Formula	System	Theory	Remark	Core-level Rh 3d5/2 binding energy (from the Fermi level, calibrated to one measured line) [eV]	Core-level Rh 3d5/2 binding-energy shift (relative to the substrate's own line) [eV]
clean Rh(111)	surface Rh atom (bonded to 9 Rh, and to C and Mg of the adsorbate; 0.2 Å above the adsorbate-free surface's top heavy atom) beside intact adsorbed MgCp2, areal coverage of 1.01 per square nanometer	RPBE ΔSCF on r²SCAN+rVV10 geometries	its lab check passed, but had no case like this; partly dissociated, with a bond stretched by over 18%; at best metastable, as a reacted form is lower	306.90	-0.32